Computed values

compound  system  method  remark  isotropic ¹⁷⁷Hf hyperfine coupling a [MHz]  axial ¹⁷⁷Hf hyperfine coupling b (A∥ = a + 2b) [MHz]
baddeleyite-type hafnia  point defect Rhᵢ, charge 0, spin 1/2, about C1 symmetry, nucleus: Hf with 7 O at 2.13 to 2.26 Å and 1 Rh at 2.46 Å, 2.46 Å from the atom with the most spin  r²SCAN on HSE06 geometries  hardly checked against measurements for such a metal; this charge is never the stable one; the isotropic part lacks core polarization  -17.2  -1.22